First-principles data

compound; case; functional; mean bond length ⟨r⟩ of the stretching bonds [Å]; Cartesian interatomic force constant along the bond [eV/Å²]
Si(001)-2×1 with adsorbed H on all spectator sites; "band of the Ge-H stretch of GeH2 bonded to two Si (the higher in wavenumber of 2 such; one mode per cell) at the reacting site before the step Cl* + H* → HCl(g) (with one atom from each of two neighbouring top atoms that aren't dimerised (GeH-Cl and GeH-H); each site atom also has an outer H), supercell cross-section 2.4 nm²"; r²SCAN+rVV10; 1.526; 15.9